According to GGA-PBEsol, BeZnSeTe (R3m) (uniaxial strain ∥ [1-100]: +3%) has a frequency of the lowest Γ-point optical mode (negative values denote imaginary frequencies) of 59.94 cm^-1.
At the r2SCAN+rVV10 level, CuSiO3 (Pmma) (remark: not the ground state; without LO-TO splitting) shows a highest-frequency Γ mode without LO–TO splitting of 1090 cm^-1.